CO on the unpassivated, W-terminated (0001) surface of WC, coverage 1.14 per nm², intact | r2SCAN+rVV10 | shortest bond from adsorbate C to surface W 1.97 Å | shortest bond from adsorbate O to surface W 2.33 Å | largest change in C-O bond length on adsorption 0.150 Å